Simulation summary

crystal, space group, theory, result
Zr4Ru5Al, P4/mmm, r2SCAN meta-GGA, interband part of Im ε(ω) at a photon energy of 3 eV 22; interband part of Im ε(ω) at a photon energy of 5 eV 14
orthorhombic Co2FeGd2, No. 71, r2SCAN meta-GGA, interband part of Im ε(ω) at a photon energy of 3 eV 15; interband part of Im ε(ω) at a photon energy of 5 eV 6.7
monoclinic Ga2InSr2, No. 12, r2SCAN meta-GGA, interband part of Im ε(ω) at a photon energy of 0.5 eV 24; interband part of Im ε(ω) at a photon energy of 0.75 eV 19; interband part of Im ε(ω) at a photon energy of 1 eV 18; interband part of Im ε(ω) at a photon energy of 1.25 eV 23; interband part of Im ε(ω) at a photon energy of 1.5 eV 24; interband part of Im ε(ω) at a photon energy of 2 eV 23
orthorhombic AlPt2Pd5, No. 55, r2SCAN meta-GGA, interband part of Im ε(ω) at a photon energy of 3 eV 11; interband part of Im ε(ω) at a photon energy of 5 eV 4.6
orthorhombic GaAg3, No. 44, r2SCAN meta-GGA, interband part of Im ε(ω) at a photon energy of 0.5 eV 65; interband part of Im ε(ω) at a photon energy of 0.75 eV 35; interband part of Im ε(ω) at a photon energy of 1 eV 31; interband part of Im ε(ω) at a photon energy of 1.25 eV 24; interband part of Im ε(ω) at a photon energy of 1.5 eV 22; interband part of Im ε(ω) at a photon energy of 2 eV 16
monoclinic Ti6N5, No. 12, r2SCAN meta-GGA, interband part of Im ε(ω) at a photon energy of 3 eV 6.7; interband part of Im ε(ω) at a photon energy of 5 eV 5.1
tetragonal ZnAu3Ba2Sb4, No. 115, r²SCAN+rVV10, interband part of Im ε(ω) at a photon energy of 3 eV 15; interband part of Im ε(ω) at a photon energy of 5 eV 7.0
Na3Cd2IrO6, C2/m, r2SCAN meta-GGA, interband part of Im ε(ω) at a photon energy of 0.5 eV 21; interband part of Im ε(ω) at a photon energy of 0.75 eV 3.6; interband part of Im ε(ω) at a photon energy of 1 eV 0.55; interband part of Im ε(ω) at a photon energy of 1.25 eV 1.4; interband part of Im ε(ω) at a photon energy of 1.5 eV 1.4; interband part of Im ε(ω) at a photon energy of 2 eV 1.3